First-principles data

formula & symmetry & system & theory & M$_{tot}$(host cell + one He atom) − M$_{tot}$(host cell) [Bohr magnetons] \\
\hline
monoclinic Sc$_{2}$Hf$_{7}$N$_{10}$ & C2/m, no. 12 & helium interstitial & r²SCAN & 0.00 \\
monoclinic Hf$_{2}$Ta$_{4}$Rh$_{5}$Ir$_{2}$Sb$_{7}$ & C2, no. 5 & helium interstitial & r²SCAN & 0.00 \\
hexagonal Ta$_{2}$PdAl$_{3}$ & P6$_{3}$/mmc, no. 194 & helium interstitial & r²SCAN & 0.00 \\
orthorhombic AgTaO$_{3}$ & Pnma, no. 62 & helium interstitial & r²SCAN & 0.00 \\
tetragonal ScZrRhAg & P4/nmm, no. 129 & helium interstitial & r²SCAN & 0.00 \\
tetragonal Hf(CN$_{2}$)$_{2}$ & P4$_{2}$/mnm, no. 136 & helium interstitial & r²SCAN & 0.00 \\
tetragonal Zn$_{3}$GaO$_{4}$ & I-42m, no. 121 & helium interstitial & r²SCAN & 0.00 \\
orthorhombic HfTa$_{2}$P & Cmcm, no. 63 & helium interstitial & r²SCAN & 0.00 \\
ScZr3N5 & Cm & interstitial He & r²SCAN & 0.00 \\
cubic ZrPtGe & F-43m, no. 216 & helium interstitial & r²SCAN & 0.00 \\
monoclinic Sc$_{6}$Hf$_{2}$WC$_{8}$ & Cm, no. 8 & helium interstitial & r²SCAN & 0.00 \\
monoclinic YZr$_{3}$N$_{5}$ & Cm, no. 8 & helium interstitial & r²SCAN & 0.00 \\
Sc6WN8 & R-3m & interstitial He & r²SCAN & 0.00 \\
RbKAl2Ta2O6F6 & Cm & interstitial He & r²SCAN & 0.00 \\
orthorhombic Rb$_{2}$SiO$_{3}$ & Cmce, no. 64 & helium interstitial & r²SCAN & 0.00 \\
tetragonal Ti$_{2}$Pt$_{3}$AuAl$_{14}$ & I4mm, no. 107 & helium interstitial & r²SCAN & 0.00 \\
trigonal Sr$_{2}$Hf$_{6}$N$_{9}$ & P-31m, no. 162 & helium interstitial & r²SCAN & 0.00 \\
orthorhombic NaPaO$_{3}$ & Pnma, no. 62 & helium interstitial & r²SCAN & 0.00 \\
Ta3Ge & I-4 & interstitial He & r²SCAN & 0.00 \\
monoclinic Zr$_{4}$Ta$_{4}$N$_{11}$ & C2/m, no. 12 & helium interstitial & r²SCAN & 0.00 \\
cubic Lu$_{4}$Pd$_{2}$N & Fd-3m, no. 227 & helium interstitial & r²SCAN & 0.00 \\
monoclinic NaMgPd$_{3}$Pt$_{3}$AlSi$_{3}$ & Cm, no. 8 & helium interstitial & r²SCAN & 0.00 \\
tetragonal CsTh$_{2}$Ni$_{6}$Si$_{6}$ & I4/mmm, no. 139 & helium interstitial & r²SCAN & 0.00 \\